Calculated properties

P-for-Si substitution at the (131) twin interface in TiSi2 with the C54 structure, substituted atom: Si, distance to boundary plane: 1.5 Å, area per solute: 0.73 nm², axis convention: a < b < c / r²SCAN (remark: not checked against measurements) / impurity segregation energy with respect to a substitutional lattice site in bulk TiSi2 (negative if bound): -0.09 eV